Crystal	Case	Theory	Remark	Result
free pair of neutral neon and cadmium atoms	classical trajectories on the repulsive branch of the lowest potential curve found, at the stated c.m. energy	scalar-relativistic CCSD(T)	not checked against measurements	cross section for momentum transfer at an energy of 100 eV 3.45 Å²; cross section for momentum transfer at an energy of 300 eV 1.99 Å²; cross section for momentum transfer at an energy of 1000 eV 0.980 Å²; cross section for momentum transfer at an energy of 3000 eV 0.459 Å²
free pair of neutral silicon and lead atoms	classical trajectories on the repulsive branch of the lowest potential curve found, at the stated c.m. energy	scalar-relativistic CCSD(T)	not checked against measurements	cross section for momentum transfer at an energy of 100 eV 4.23 Å²; cross section for momentum transfer at an energy of 300 eV 2.62 Å²
free pair of neutral rhodium and xenon atoms	classical trajectories on the repulsive branch of the lowest potential curve found, at the stated c.m. energy	scalar-relativistic LDA	not checked against measurements	cross section for momentum transfer at an energy of 100 eV 5.33 Å²; cross section for momentum transfer at an energy of 300 eV 3.51 Å²; cross section for momentum transfer at an energy of 1000 eV 1.98 Å²; cross section for momentum transfer at an energy of 3000 eV 1.08 Å²
free pair of neutral sulfur and ruthenium atoms	classical trajectories on the repulsive branch of the lowest potential curve found, at the stated c.m. energy	scalar-relativistic MP2	not checked against measurements; less sure, as one determinant describes the pair poorly	cross section for momentum transfer at an energy of 300 eV 2.32 Å²; cross section for momentum transfer at an energy of 1000 eV 1.20 Å²; cross section for momentum transfer at an energy of 3000 eV 0.582 Å²
free pair of neutral rhodium and silver atoms	classical trajectories on the repulsive branch of the lowest potential curve found, at the stated c.m. energy	scalar-relativistic CCSD(T)	not checked against measurements	cross section for momentum transfer at an energy of 100 eV 4.98 Å²; cross section for momentum transfer at an energy of 300 eV 3.19 Å²; cross section for momentum transfer at an energy of 1000 eV 1.84 Å²; cross section for momentum transfer at an energy of 3000 eV 1.02 Å²
free pair of neutral neon and rubidium atoms	classical trajectories on the repulsive branch of the lowest potential curve found, at the stated c.m. energy	scalar-relativistic MP2	not checked against measurements	cross section for momentum transfer at an energy of 100 eV 3.13 Å²; cross section for momentum transfer at an energy of 300 eV 1.78 Å²; cross section for momentum transfer at an energy of 1000 eV 0.871 Å²; cross section for momentum transfer at an energy of 3000 eV 0.390 Å²
free pair of neutral arsenic and tin atoms	classical trajectories on the repulsive branch of the lowest potential curve found, at the stated c.m. energy	scalar-relativistic LDA	not checked against measurements	cross section for momentum transfer at an energy of 100 eV 4.58 Å²; cross section for momentum transfer at an energy of 300 eV 2.96 Å²; cross section for momentum transfer at an energy of 1000 eV 1.67 Å²; cross section for momentum transfer at an energy of 3000 eV 0.872 Å²
an isolated pair of neutral Si and Kr atoms	lowest electronic state found, classical scattering by the repulsive part of the potential, by centre-of-mass energy	scalar-relativistic r²SCAN	not checked against measurements	cross section for momentum transfer at an energy of 100 eV 3.90 Å²; cross section for momentum transfer at an energy of 300 eV 2.16 Å²; cross section for momentum transfer at an energy of 1000 eV 1.04 Å²; cross section for momentum transfer at an energy of 3000 eV 0.480 Å²
free pair of neutral neon atoms	classical trajectories on the repulsive branch of the lowest potential curve found, at the stated c.m. energy	scalar-relativistic ωB97M-V	the same calculation in r2SCAN missed its lab check on noble gases' repulsion below 80 eV	cross section for momentum transfer at an energy of 100 eV 2.04 Å²; cross section for momentum transfer at an energy of 300 eV 0.955 Å²; cross section for momentum transfer at an energy of 1000 eV 0.412 Å²; cross section for momentum transfer at an energy of 3000 eV 0.158 Å²
free pair of neutral rhodium and tellurium atoms	classical trajectories on the repulsive branch of the lowest potential curve found, at the stated c.m. energy	scalar-relativistic Hartree-Fock	not checked against measurements	cross section for momentum transfer at an energy of 100 eV 5.43 Å²; cross section for momentum transfer at an energy of 300 eV 3.54 Å²; cross section for momentum transfer at an energy of 1000 eV 1.97 Å²; cross section for momentum transfer at an energy of 3000 eV 1.07 Å²
free pair of neutral strontium and molybdenum atoms	classical trajectories on the repulsive branch of the lowest potential curve found, at the stated c.m. energy	scalar-relativistic ωB97M-V	not checked against measurements	cross section for momentum transfer at an energy of 100 eV 4.81 Å²; cross section for momentum transfer at an energy of 300 eV 3.07 Å²; cross section for momentum transfer at an energy of 1000 eV 1.67 Å²; cross section for momentum transfer at an energy of 3000 eV 0.866 Å²
free pair of neutral krypton atoms	classical trajectories on the repulsive branch of the lowest potential curve found, at the stated c.m. energy	scalar-relativistic ωB97M-V	the same calculation in r2SCAN missed its lab check on noble gases' repulsion below 80 eV	cross section for momentum transfer at an energy of 100 eV 5.18 Å²; cross section for momentum transfer at an energy of 300 eV 2.96 Å²; cross section for momentum transfer at an energy of 1000 eV 1.51 Å²; cross section for momentum transfer at an energy of 3000 eV 0.789 Å²
an isolated pair of neutral Cl and Kr atoms	lowest electronic state found, classical scattering by the repulsive part of the potential, by centre-of-mass energy	scalar-relativistic r²SCAN	not checked against measurements	cross section for momentum transfer at an energy of 100 eV 4.10 Å²; cross section for momentum transfer at an energy of 300 eV 2.39 Å²; cross section for momentum transfer at an energy of 1000 eV 1.14 Å²; cross section for momentum transfer at an energy of 3000 eV 0.543 Å²
free pair of neutral beryllium and iodine atoms	classical trajectories on the repulsive branch of the lowest potential curve found, at the stated c.m. energy	scalar-relativistic CCSD(T)	not checked against measurements	cross section for momentum transfer at an energy of 100 eV 2.72 Å²; cross section for momentum transfer at an energy of 300 eV 1.43 Å²; cross section for momentum transfer at an energy of 1000 eV 0.627 Å²
free pair of neutral chlorine and palladium atoms	classical trajectories on the repulsive branch of the lowest potential curve found, at the stated c.m. energy	scalar-relativistic Hartree-Fock	not checked against measurements	cross section for momentum transfer at an energy of 100 eV 3.79 Å²; cross section for momentum transfer at an energy of 300 eV 2.36 Å²; cross section for momentum transfer at an energy of 1000 eV 1.27 Å²; cross section for momentum transfer at an energy of 3000 eV 0.618 Å²
free pair of neutral titanium and bismuth atoms	classical trajectories on the repulsive branch of the lowest potential curve found, at the stated c.m. energy	scalar-relativistic ωB97M-V	not checked against measurements	cross section for momentum transfer at an energy of 100 eV 5.08 Å²; cross section for momentum transfer at an energy of 300 eV 3.10 Å²; cross section for momentum transfer at an energy of 1000 eV 1.66 Å²; cross section for momentum transfer at an energy of 3000 eV 0.877 Å²
an isolated pair of neutral K and Sn atoms	lowest electronic state found, classical scattering by the repulsive part of the potential, by centre-of-mass energy	scalar-relativistic Hartree-Fock	not checked against measurements	cross section for momentum transfer at an energy of 100 eV 4.80 Å²; cross section for momentum transfer at an energy of 300 eV 2.76 Å²; cross section for momentum transfer at an energy of 1000 eV 1.41 Å²; cross section for momentum transfer at an energy of 3000 eV 0.695 Å²
free pair of neutral molybdenum and hafnium atoms	classical trajectories on the repulsive branch of the lowest potential curve found, at the stated c.m. energy	scalar-relativistic r²SCAN	not checked against measurements	cross section for momentum transfer at an energy of 100 eV 4.63 Å²; cross section for momentum transfer at an energy of 300 eV 3.14 Å²; cross section for momentum transfer at an energy of 1000 eV 1.86 Å²; cross section for momentum transfer at an energy of 3000 eV 1.05 Å²
free pair of neutral krypton and cadmium atoms	classical trajectories on the repulsive branch of the lowest potential curve found, at the stated c.m. energy	scalar-relativistic CCSD(T)	not checked against measurements	cross section for momentum transfer at an energy of 100 eV 4.94 Å²; cross section for momentum transfer at an energy of 300 eV 3.10 Å²; cross section for momentum transfer at an energy of 1000 eV 1.75 Å²; cross section for momentum transfer at an energy of 3000 eV 0.908 Å²
free pair of neutral hydrogen and selenium atoms	classical trajectories on the repulsive branch of the lowest potential curve found, at the stated c.m. energy	scalar-relativistic ωB97M-V	not checked against measurements	cross section for momentum transfer at an energy of 100 eV 0.908 Å²; cross section for momentum transfer at an energy of 300 eV 0.394 Å²; cross section for momentum transfer at an energy of 1000 eV 0.138 Å²; cross section for momentum transfer at an energy of 3000 eV 0.0438 Å²
an isolated pair of neutral He and Ge atoms	lowest electronic state found, classical scattering by the repulsive part of the potential, by centre-of-mass energy	scalar-relativistic LDA	not checked against measurements	cross section for momentum transfer at an energy of 100 eV 1.33 Å²; cross section for momentum transfer at an energy of 300 eV 0.632 Å²; cross section for momentum transfer at an energy of 1000 eV 0.240 Å²; cross section for momentum transfer at an energy of 3000 eV 0.0871 Å²
free pair of neutral selenium and tellurium atoms	classical trajectories on the repulsive branch of the lowest potential curve found, at the stated c.m. energy	scalar-relativistic PBE0	not checked against measurements	cross section for momentum transfer at an energy of 100 eV 5.03 Å²; cross section for momentum transfer at an energy of 300 eV 3.15 Å²; cross section for momentum transfer at an energy of 1000 eV 1.75 Å²; cross section for momentum transfer at an energy of 3000 eV 0.913 Å²
an isolated pair of neutral Ar and Pb atoms	lowest electronic state found, classical scattering by the repulsive part of the potential, by centre-of-mass energy	scalar-relativistic MP2	not checked against measurements	cross section for momentum transfer at an energy of 100 eV 4.93 Å²; cross section for momentum transfer at an energy of 300 eV 2.95 Å²; cross section for momentum transfer at an energy of 1000 eV 1.57 Å²; cross section for momentum transfer at an energy of 3000 eV 0.803 Å²
an isolated pair of neutral Re and Bi atoms	lowest electronic state found, classical scattering by the repulsive part of the potential, by centre-of-mass energy	scalar-relativistic MP2	not checked against measurements	cross section for momentum transfer at an energy of 100 eV 6.15 Å²; cross section for momentum transfer at an energy of 300 eV 4.03 Å²